{"compound": "In2Ga2Al3Sb7", "space_group": "Imm2", "system": "Cd substitutional on Al (site 1 of 2), site fraction 1/6", "method": "r²SCAN+D4", "remark": "doubtful: it includes the strain energy of another functional's geometry", "substitution energy E_sub [eV]": 0.72}
{"compound": "Sc2CrC2", "space_group": "C2/m", "system": "vanadium substitutional on Cr, site fraction 1/6", "method": "LDA", "remark": "doubtful: it includes the strain energy of another functional's geometry", "substitution energy E_sub [eV]": -0.14}
{"compound": "Hf5Ti2C7", "space_group": "P-1", "system": "P substitutional on C (site 2 of 4), site fraction 1/14", "method": "r²SCAN", "substitution energy E_sub [eV]": 0.90}
{"compound": "PdSe2", "space_group": "P2_1/c", "system": "Co substitutional on Pd, site fraction 1/12", "method": "LDA", "remark": "doubtful: it includes the strain energy of another functional's geometry", "substitution energy E_sub [eV]": -0.92}
{"compound": "Sn2Si3C2Ge3", "space_group": "C2", "system": "Pb substituting for Sn, 1 in 6", "method": "HSE", "remark": "doubtful: it includes the strain energy of another functional's geometry", "substitution energy E_sub [eV]": 0.78}
{"compound": "Sc9ZrIn2", "space_group": "P4/mmm", "system": "Hf substitutional on Sc (site 1 of 4), site fraction 1/18", "method": "WC", "remark": "doubtful: it includes the strain energy of another functional's geometry", "substitution energy E_sub [eV]": 0.03}
{"compound": "Ti3Pd5", "space_group": "P4/mmm", "system": "vanadium substitutional on Pd (next to 5 Pd and 5 Ti), site fraction 1/20", "method": "PET-OMat-S (machine-learned potential)", "substitution energy E_sub [eV]": 1.94}
{"compound": "TaTi3Si2Ge2", "space_group": "Pmm2", "system": "Nb substitutional on Ta, site fraction 1/4", "method": "r²SCAN+SOC", "remark": "doubtful: it includes the strain energy of another functional's geometry", "substitution energy E_sub [eV]": -0.31}